compound; system; functional; remark; result
gas-phase dissociation CuCp(PF3) → CuCp + PF3; -; ωB97M-V//ωB97X-D3(BJ); not checked against measurements; BDE(0 K) 1.72 eV
densified non-crystalline SiO2; one Kr atom, transition-state structure in the ring of 9 Si and 9 O forming one cell's limiting constriction, whose centre lies 2.16 Å from the nearest atom of the undistorted network, shortest contact 2.62 Å from guest Kr to host O; r²SCAN+rVV10; the glass is a bond-switching model; "Bader effective charge of krypton 0.03 e; largest shift in position of a host atom 0.56 Å; strain energy stored in the glass 1.31 eV"
bare CoSi2(111), ending in a Si-Co-Si trilayer; "surface Co atom (bonded to 7 Si, and to Al of the adsorbate; 0.6 Å below the adsorbate-free surface's top heavy atom) beside reacted AlMe2(OiPr) (split into C4H10AlO (on Co and Si) and CH3 (on Si)), coverage 0.91 per nm²"; r²SCAN ΔSCF on r²SCAN+rVV10 geometries; "its lab check passed, but had no case like this; its calibration, in a metal, may not carry over; other products may be lower"; Co 2p3/2 core-level binding energy relative to E_F (calibrated against one experimental peak) 778.52 eV
fluorine-doped silicate glass (SiOF) with 7 at% F (Si36F8O68 supercell); one triplet O2 molecule, passing through one cell's bottleneck ring (11 Si, 11 O), centered 2.22 Å from the nearest glass atom before insertion, nearest contact O···O = 2.60 Å; r²SCAN+rVV10; "not checked against measurements; the glass is a bond-switching model; the search can miss sites where the gas takes an electron or reacts"; "overall permeation barrier along the optimal minimum-energy path (MEP) through the glass, referenced to the isolated gas species 0.28 eV; diffusion barrier (highest point on the lowest-barrier path through the glass, relative to the lowest-energy site) 0.59 eV; ΔZPE (permeation barrier) 0.04 eV"
gaseous Ti(NMe2)(OH); name: (dimethylamido)(hydroxo)titanium; ωB97M-V without VV10//ωB97X-D3(BJ); not checked against measurements; mean static electronic polarisability 14.1 Å³
gas-phase dissociation Se(OH)(OiPr) → Se(OH) + OiPr; -; B2GP-PLYP-D3(BJ)//ωB97X-D3(BJ); not checked against measurements; BDE(0 K) 2.52 eV
isolated Na⁰–Ar⁰ atom pair; lowest-energy state found, μ > 0 for Ar(δ+) polarity; scalar-relativistic r²SCAN; -; "electric dipole moment at an internuclear distance of 0.125 Å 4.19 D; electric dipole moment at an internuclear distance of 0.15 Å 4.17 D; electric dipole moment at an internuclear distance of 0.2 Å 4.27 D; electric dipole moment at an internuclear distance of 0.25 Å 4.53 D; electric dipole moment at an internuclear distance of 0.3 Å 2.25 D; electric dipole moment at an internuclear distance of 0.35 Å 0.78 D"
amorphous In-Ga-Zn oxide (In:Ga:Zn = 3:1:1); "Zn atom (neighbours O at 1.90, 1.97, 2.00, 2.17 and 2.40 Å; nearest metal Zn at 2.92 Å), defect-free, quenched sample 4"; LAK ΔSCF on r²SCAN geometries; "not checked against measurements; a learned potential made the glass"; Zn 2p BE shift vs. mean Zn BE of the defect-free film -0.31 eV
hcp Co; substitutional Ag (AgCo); GGA-PBEsol; -; "site-projected magnetic moment at the solute, μ_solute 0.1 Bohr magnetons; ΔM_tot (defective minus pristine cell) -1.7 Bohr magnetons"
fluorinated α-Al2O3(0001), with 15.3 F per nm²; reaction AlI* + F* + SiI4(g) → AlI2* + SiFI3(g) at a top Al atom (originally bonded to 3 O and 3 F), 1.37 nm² cell; ωB97M-V//r²SCAN+rVV10; not checked against measurements; ligand uptake energy (negative = exothermic) 1.32 eV
W(110)/monoclinic HfO2(010)/W(110) heterostructure with 5.6 added O atoms per nm² and Si replacing one Hf atom; interface 1, 2.0 Å from the electrode's outermost plane, site with 6 O neighbours, 9.4×10¹³ per cm²; LAK; "one site in one model; includes another atom's leaving its site"; "electron transfer to the electrode from the defect (QTAIM/Bader), number of electrons -0.54; Bader charge on Si 2.28 e"
N on O's site in amorphous In-Zn oxide (In:Zn = 2:1); at an O site originally bonded to In at 2.04 Å, In at 2.05 Å, In at 2.11 Å; HISS; "a learned potential made the glass; not checked against measurements, and a related check on crystals missed; one site in one model"; "O vacancy filling energy relative to ½N2 (q = 0 empty, q = -1 filled, E_F at the CBM, negative if exothermic) 0.67 eV; O vacancy filling energy relative to ½N2 (q = +2 empty, q = -1 filled, E_F at the CBM, negative if exothermic) 0.30 eV"